DFT results

formula  space group  system  functional  result
CoNiGeSi  Pmm2  -2.25% [100] uniaxial strain, lateral dimensions fixed  PBEsol  mean NN distance 2.338 angstrom; minimum distance from Ge to its nearest neighbors 2.370 angstrom; distance from germanium to the furthest atom in its first coordination sphere 2.864 angstrom
ordered In$_{0.5}$Ga$_{0.5}$S  P3m1  using the InGaSe$_{2}$ cell parameters  PBE+D3(BJ)  mean NN distance 2.494 angstrom; average distance from the S site to its 3 nearest neighbors 2.494 angstrom